Crystal; Space group; System; Method; Remark; Result
orthorhombic N2TiV2W(010) surface; Imm2, #44; t_film = 6.3 Å; v2-sregTM; -; work function 3.9 eV
Zr3Pd4Sb4; I-42m; -; hybrid DFT (HSE06); -; formation energy -1.0 eV/atom
orthorhombic BiLa2O2; Fmmm, #69; -; PET-OMat-S (machine-learned potential); -; volume 24 Å³/atom
tetragonal Al3Co4Ta(100) surface; I4/mmm, #139; t_film = 4.1 Å; DFT (r2SCAN); -; work function 4.7 eV
tetragonal B2Mn3(101) surface; P4/mbm, #127; t_film = 5.1 Å; DFT (r2SCAN); doubtful: it includes the strain energy of another functional's geometry; surface energy 3.1 J/m2
monoclinic Ga2La5(001) surface; C2/c, #15; t_film = 8.7 Å; DFT (PBEsol); -; work function 2.8 eV
monoclinic Cs2K2O4Os(010) surface; C2/m, #12; t_film = 9.6 Å; hybrid DFT (HSE06); -; surface energy 0.4 J/m2
monoclinic MgZn2(001) surface; C2/c, #15; t_film = 4.8 Å; DFT (PBEsol); -; work function 3.9 eV
orthorhombic ordered In0.5Al0.5P0.5Sb0.5; P222_1, #17; -; WC; doubtful: it includes the strain energy of another functional's geometry; formation energy -0.2 eV/atom
orthorhombic PPd2Sn(010) surface; Pnma, #62; t_film = 9.2 Å; hybrid DFT (HSE06); -; density of states within about 0.2 eV of the Fermi level 0.369 states/eV per atom
monoclinic AlO4W; C2/m, #12; Ta incorporated on the Al sublattice, 1/6 substitution; BLYP; -; "calculated widest gap near the Fermi level 1.002 eV; calculated gap between filled and empty levels 0.000 eV"
CoPt4Ni4; I4/mmm; -; EAM (force field); -; bulk modulus 210 GPa
tetragonal Ag2CaGaS4(100) surface; I-42m, #121; t_film = 13.6 Å; DFT (r2SCAN); -; "mean distance to the nearest neighbour 2.399 Å; distance between the film's outermost nuclei 12.91 Å; shortest distance between two atoms 2.251 Å"
galena (PbS); Fm-3m, #225; I incorporated on the S sublattice, 1/16 substitution; PET-MAD-S 1.6 (machine-learned potential); -; substitution energy 0.9 eV
orthorhombic Ge4Sc3; Cmcm, #63; neutral missing Ge atom (next to 3 Ge and 6 Sc), supercell size: 42 atoms, chemical potential limit: Sc-rich; r2SCAN+rVV10; -; formation energy 0.1 eV
orthorhombic CORb; Fmmm, #69; -; DFT (r2SCAN); -; volume 18 Å³/atom
trigonal AuCuNi2Sn4(10-10) surface; P-3m1, #164; t_film = 10.5 Å; MACE-MPA-0 (machine-learned potential); -; surface energy 0.7 J/m2
orthorhombic AlGaInP3(110) surface; Cmc2_1, #36; t_film = 11.6 Å; PBEsol+D3(BJ); -; electron affinity 3.8 eV
monoclinic ordered InP0.2As0.6Sb0.2; C2, #5; Ge incorporated on the As sublattice (site 2 of 3), 1/9 substitution; SCAN+rVV10; doubtful: it includes the strain energy of another functional's geometry; substitution energy 1.3 eV
tetragonal Co2P2Zr; I4/mmm, #139; -; MACE-MPA-0 (machine-learned potential); -; volume 13 Å³/atom
cubic Ca2O7Ta2; Fd-3m, #227; Zn incorporated on the Ca sublattice, 1/8 substitution; evGW0@PBEsol; -; "calculated widest gap near the Fermi level 4.929 eV; calculated gap between filled and empty levels 4.929 eV"
Hf4RhCu; P4/mmm; neutral Hf vacancy (next to 4 Cu and 9 Hf), 24-atom cell; DFT (r2SCAN); -; density of states within about 0.4 eV of the Fermi level 0.828 states/eV per atom
Hf4S7Se; -; neutral S vacancy (site 2 of 7) in a sheet, 36-atom cell; HSE12; -; "calculated widest gap near the Fermi level 1.763 eV; largest spin moment on one atom 0.138 μB"
tetragonal ordered Hf0.25Zr0.25Ti0.5CuSi2; I4mm, #107; -; DFT (PBEsol); -; "density of states within about 0.4 eV of the Fermi level 0.399 states/eV per atom; energy of mixing from ZrTiCu2Si4 and HfTiCu2Si4 in the P4mm structure 0.073 meV/atom"
tetragonal La3N6Ta2(101) surface; I4/mmm, #139; t_film = 4.0 Å; DFT (PBEsol); -; density of states within about 0.2 eV of the Fermi level 0.417 states/eV per atom
tetragonal AsBaBiCu(100) surface; P4/nmm, #129; t_film = 4.4 Å; DFT (r2SCAN); doubtful; density of states within about 0.2 eV of the Fermi level 0.376 states/eV per atom
β-Sr2SiO4; P21/c; In substituting for Si, 1 in 4; mBJ; -; "net spin moment of the cell 1 μB; largest spin moment on one atom 0.587 μB"
orthorhombic AgBaSe3Y; Cmcm, #63; -; PET-OMAD-S (machine-learned potential); -; formation energy -1.6 eV/atom
tetragonal In2N4ScY(100) surface; I-4m2, #119; t_film = 9.4 Å; DFT (r2SCAN); -; "mean distance to the nearest neighbour 2.255 Å; distance between the film's outermost nuclei 7.211 Å; shortest distance between two atoms 2.179 Å"
hexagonal Ca5Ir3O6S6; P-62m, #189; -; DFT (PBEsol); -; formation energy -1.3 eV/atom
In2SnGeO7; Cm; -; hybrid DFT (HSE06); -; formation energy -1.7 eV/atom
orthorhombic AlP3Si(001) surface; Pnma, #62; t_film = 9.1 Å; DFT (r2SCAN); -; ionization energy 5.4 eV